compound	symmetry	case	method	remark	result
monoclinic ordered Ba0.5Sr2.5Pd2Cd2	C2	-	PET-OMat-S (machine-learned potential)	-	shear modulus (VRH average) 13.41 GPa; polycrystalline Young's modulus (Hill) 35.46 GPa; highest zone-center phonon frequency of the computed cell 158.8 cm^-1; excess enthalpy over a mechanical mixture of Immm Ba3Pd2Cd2 and Immm Sr3Pd2Cd2 4.611 meV/atom; Poisson's ratio (Voigt–Reuss–Hill average) 0.322; polycrystalline P-wave velocity 3.014 km s⁻¹
rhombohedral Na2SiTeO6	R3	neutral antisite Si on the Te sublattice, 40-atom cell, μi = μi(pure element)	PBEsol+D3(BJ)	doubtful: it includes the strain energy of another functional's geometry	defect formation enthalpy ΔHf -0.75 eV
tetragonal Sc2PtSn	P4/mmm	-	r2SCAN meta-GGA	-	density of states within about 0.2 eV of the Fermi energy 0.508 states/eV per atom; Fermi velocity averaged over the Fermi surface 4.963 10⁵ m/s
HfMoN2	P-6m2	(11-20) surface, 5.9 Å film	DFT (PBEsol)	-	density of states within about 0.2 eV of the Fermi energy 0.592 states/eV per atom
monoclinic In2AlF6 (010) surface	C2/m	film thickness 14.5 Å	r2SCAN meta-GGA	-	density of states within about 0.2 eV of the Fermi energy 0.052 states/eV per atom
monoclinic PdAuSn6Sb2 (100) surface	C2	film thickness 17.4 Å	MGGAC	doubtful: the cells may differ in a second way, such as a distortion that only some of them made, so their differences needn't come from the stated change	electron work function 4.55 eV
monoclinic SrCaAg (110) surface	C2/m	film thickness 8.1 Å	HSE06 hybrid DFT	-	electron work function 2.51 eV
monoclinic Sc6SbSe5	C2/m	-	PET-OMat-S (machine-learned potential)	-	shear modulus (VRH average) 36.14 GPa; polycrystalline Young's modulus (Hill) 93.65 GPa; Poisson's ratio (Voigt–Reuss–Hill average) 0.295; polycrystalline P-wave velocity 4.949 km s⁻¹; shear sound speed (polycrystalline) 2.667 km s⁻¹; Debye temperature derived from elastic moduli 319.2 K